{"compound": "wurtzite AlN", "space_group": "P63mc", "system": "Ga on Al's site next to a vacancy of N, charge 0, spin 1/2, about C1 symmetry, nucleus: Al with 3 N at 1.89 to 1.91 Å, 2.96 Å from the atom with the most spin", "method": "HSE", "²⁷Al nuclear quadrupole coupling constant (NQCC) [MHz]": 10.2, "asymmetry parameter of the electric-field-gradient (EFG) tensor": 0.25, "∫(ρ↑ − ρ↓) dV over the atom's Voronoi cell [electrons]": 0.083, "PAW-sphere s spin population of the atom [electrons]": -0.003, "site-projected net spin of p character (PAW sphere) [electrons]": 0.004, "atomic d spin population ρd (PAW sphere) [electrons]": 0.012}